First-principles data

oxygen vacancy with incorporated fluorine near the interface of amorphous SiO2 on amorphous InGaZnO4, model 2, depth in a-SiO2 = 5.7 Å, relative to interface 1 by HSE06 hybrid DFT (remark: one site in one model; not checked against measurements) → binding energy (positive if bound) relative to interstitial F 5.4 Å into the amorphous SiO2, Fermi level at the VBM of amorphous InGaZnO4 2.67 eV, F binding energy relative to interstitial F 5.4 Å into a-SiO2, positive if bound, EF at midgap of a-InGaZnO4 3.98 eV, EB, positive when bound, relative to interstitial F 5.4 Å deep in amorphous SiO2, EF = E_CBM of amorphous InGaZnO4 2.67 eV